Computed values

- BaMg$_{2}$Sb$_{2}$ in P$\bar{3}$m1, trigonal: PET-OMat-S (machine-learned potential) mean lattice thermal conductivity at 300 K 4.520 W/(m K), lattice thermal conductivity across the c axis at 300 K 4.597 W/(m K), lattice thermal conductivity along the c axis at 300 K 4.365 W/(m K), mean lattice thermal conductivity at 300 K with a single isotope of each element 4.585 W/(m K)